DFT results

Within optB88-vdW//rev-vdW-DF2, the reaction MoF6* + SiI3* → MoF5* + SiFI3* on the Si-terminated Mo5Si3(110) surface (remark: the same calculation in rev-vdW-DF2 missed its lab check; the path may rise further; a much lower path may exist; only an estimate, as no saddle converged; further bonds break past the saddle) is found to have an activation barrier from the separately adsorbed reactants of 1.03 eV.
Interstitial Fe in ZrO<sub>2</sub> [No. 29] was studied in HSE06 (remark: a lower state may be missing; this method missed its lab check on levels), where its zero phonon line (hole capture at charge +1) equals 3.05 eV, its relaxation energy (hole capture at charge +1) equals 0.99 eV, its mean phonon energy (hole capture at charge +1) equals 63 meV, its lower bound on the Huang Rhys factor (hole capture at charge +1) equals 15.7, its classical barrier to nonradiative capture (hole capture at charge +1) equals 1.07 eV and its emission peak if radiative (hole capture at charge +1) equals 2.06 eV.
Within ωB97M(2) with measured sublimation enthalpies, the reaction W((CH3)3CN)2(N(CH3)2)2(g) → W(s) + 2 CH3C(CH2)CH3(g) + 2 CH3NCH2(g) + 2 H2(g) + N2(g) (remark: the same calculation in ωB97M-V missed its lab check) is found to have a reaction enthalpy at 298 K of 3.81 eV.
Within HSE06, the Cd–O complex (Cd<sub>Ga</sub>–O<sub>P</sub>) in cubic GaP (charge -1, spin 1/2, about C3v symmetry, nucleus: Ga with 4 P at 2.36 to 2.37 Å, 3.99 Å from the atom with the most spin, mean of 3 alike) (remark: this charge is never the stable one; probably depends on the cell's size) is found to have a net spin on the atom (in its Voronoi cell) of 0.007 electrons, a net s spin on the atom (in its PAW sphere) of 0.002 electrons, a net p spin on the atom (in its PAW sphere) of 0.002 electrons and a net d spin on the atom (in its PAW sphere) of 0.002 electrons.